Simulation summary

- α-cristobalite SiO2(101) with a single-silanol density of 4.9 nm⁻², band of the O-H stretch of weakly hydrogen-bonded OH bonded to Si (2 modes per cell) at the reacting site before the step O-HfCl3* + MeNH2 → O-HfCl2(NHMe)* + HCl (earlier: HfCl4 binds at O-H and loses Cl as HCl), lateral cell size 1.6 nm²: r2SCAN+rVV10 (remark: such values missed their lab check in r2SCAN+rVV10) ω_harm (lowest mode of the band) 3776 cm-1, harmonic frequency ω of the band's highest-frequency mode 3783 cm-1
- β-Si3N4(0001) with 6.0 NH2 and 6.0 NH per nm², band of the Si-N stretch of NH2 bonded to Si (3 modes per cell) at the reacting site before the step N-H* + Ru(EtCp)(dmpd) → N-Ru(EtCp)* + Hdmpd (dmpd = 2,4-dimethylpentadienyl), 1.5 nm² cell: r2SCAN+rVV10 (remark: such values missed their lab check in r2SCAN+rVV10) ω_harm (lowest mode of the band) 833 cm-1, harmonic frequency ω of the band's highest-frequency mode 847 cm-1, harmonic wavenumber for polarization perpendicular to the surface 847 cm-1, harmonic IR band position for light polarized parallel to the surface 834 cm-1